Computed values

Task: estimate the DFT-r2SCAN result for the Cu Σ7(123) GB with O substituted at the loose site and a vacancy at the tight site.
Answer: volume expansion per unit boundary area 0.522 Å and specific resistance 0.726 fΩ m²

Task: estimate the DFT-r2SCAN result for Co Σ9(221) GB (2× cell) + S_i (site 1) + O_Co (tight site).
Answer: volume expansion per unit boundary area 0.886 Å and specific resistance 1.295 fΩ m²

Q: What does DFT-r2SCAN give for a Σ13(510) molybdenum grain boundary?
A: The volume expansion per unit boundary area is 0.236 Å and the specific resistance is 0.576 fΩ m².

Task: estimate the DFT-r2SCAN result for Cu Σ11(113) GB + C (interstitial, site 2).
Answer: volume expansion per unit boundary area 0.715 Å and specific resistance 0.824 fΩ m²